compound, system, method, remark, transition level above valence band of GaN (-2/-3) [eV]
Ga vacancy near the interface between Al2SiO5 and GaN(0001), "interface 2: N-polar GaN(000-1) against Al2SiO5, site 1.5 Å into GaN with 4 N neighbours", r²SCAN, one site in one model; one charge is only metastable; not converged with the cell's size; the same calculation in HSE06 missed its lab check, 2.46